| formula | symmetry | theory | bandgap pressure coefficient αP [meV/GPa] | calculated band gap volume deformation potential [eV] | calculated hydrostatic deformation potential of the lowest direct gap (dE/d ln V) [eV] | hydrostatic bulk modulus [GPa] |
|---|---|---|---|---|---|---|
| BaZnV₂O₇ | #14 | r²SCAN | -19.5 | 0.92 | 0.62 | 47.3 |
| CoBO₃ | #167 | r²SCAN+U | 11.2 | -2.63 | -2.33 | 234 |
| Rb₅SiAs₃ | #62 | r²SCAN+rVV10 | 20.5 | -0.39 | -2.76 | 19.1 |
| La2InSbO7 | Imma | r²SCAN | 41.8 | -6.86 | -6.86 | 164 |